Simulation summary

RPBE on r2SCAN geometries run on cubic metallic silver (Fm-3m), Cd_Ag at the unstable stacking fault along the 1/6[11-2] slip path on (111) (remark: not checked against measurements) finished: segregation energy (on the site nearest the fault plane, negative if bound) = -0.017 eV